DFT results

- tetragonal ScNiRhSi2 (I-4m2, No. 119): DFT-r2SCAN resistivity times mean free path along worst axis 21.5 ×10⁻¹⁶ Ω m²